Compound & Symmetry & Theory & Remark & ΔE$_{mix}$ vs. Pm$\bar{3}$m Fe$_{3}$ZnC and Pm$\bar{3}$m Ni$_{3}$ZnC [meV per atom] \\
\hline
Fe2NiZnC & P4/mmm & HSE06 hybrid DFT & doubtful: the run may have ended in a false, metastable or unconverged electronic or spin state & -49.58 \\
Fe3Ni3Zn2C2 & Fmmm & HSE06 hybrid DFT & doubtful: the run may have ended in a false, metastable or unconverged electronic or spin state & -54.28 \\